HfFe5 [F-43m], +1% biaxial strain in the (001) plane by PET-OMat-S (machine-learned potential) -> total energy per atom referenced to zero strain 1.898 meV atom⁻¹, mean in-plane stress σ_∥ (positive = tensile) 2.335 GPa
TiO2(B) [C2/m], +4.5% shear strain between [001] and [010] by Buckingham (force field) -> total energy per atom referenced to zero strain 2.718 meV atom⁻¹, τ 1.649 GPa
VW4Ge3 [I4/mcm], (001) plane strained biaxially by -0.75% by r2SCAN -> total energy per atom referenced to zero strain 2.684 meV atom⁻¹, mean in-plane stress σ_∥ (positive = tensile) -3.804 GPa
Ti4Co2AgIn4 [P2/m], +2.4% biaxial strain parallel to (001), zero out-of-plane strain by PBEsol -> total energy per atom referenced to zero strain 13.52 meV atom⁻¹, mean in-plane stress σ_∥ (positive = tensile) 5.074 GPa